compound & case & functional & remark & result \\
\hline
(100)-oriented Si$_{0.5}$Ge$_{0.5}$ with a 2×1 surface whose dimer atoms each carry one H & etch step (*Si)GeH3 → *SiH + GeH2(g) (GeH2 leaving; once the site has reacted with 2 H2), at the Ge that starts bonded to H at 1.53, H at 1.53, H at 1.54 and Si at 2.39 Å, whose 1.53 Å bond breaks, whose 2.39 Å bond breaks, 1.22 nm² cell & r2SCAN+rVV10 & its k-points omit Γ, so the gap may be too wide; one random arrangement of the alloy & vacuum-referenced highest occupied eigenvalue of the slab prior to the step -5.09 eV; LUMO level of the slab before the etch step (E$_{vac}$ = 0) -3.30 eV \\
bare Cu(111) surface & reaction Ru(EtCp)2 → Ru(EtCp)* + EtCp* (Ru(EtCp)2 = bis(ethylcyclopentadienyl)ruthenium) at a full inhibitor layer of benzenethiol (bound by PhSH → C6H5S* + ½ H2; 5.4 per nm²), 1.48 nm² cell, gas at 10 Pa & transition-state theory on optB88-vdW//r2SCAN+rVV10 & not checked against measurements; a surface atom is drawn up, over an unknown barrier; from a constrained structure, not a true saddle; with estimated vibrations & Arrhenius activation energy at 250 °C, relative to the adsorbed state 3.43 eV; log10(k/s⁻¹) from the adsorbed state at 250 °C -19.2; lg of the reactive collision probability at the surface at 250 °C -30.6 \\
pristine Mo(110) & O atom (in OH; bonded to H, and to 3 Mo of the surface) of reacted H2O (split into OH (on Mo) and H (on Mo)), coverage 0.89 per nm² & PBEsol ΔSCF on r2SCAN+rVV10 geometries & not checked against measurements; other products may be lower & O 1s chemical shift from oxygen bonded to 2 H in the free H$_{2}$O molecule, vacuum-referenced by adding the adsorbate-free surface's work function -2.65 eV \\
gaseous SeH(SiMe3) & name: hydrido(trimethylsilyl)selenium & r2SCAN-D4//ωB97X-D3(BJ) & not checked against measurements & ionization energy without geometry relaxation 8.63 eV; adiabatic ionization energy 8.43 eV \\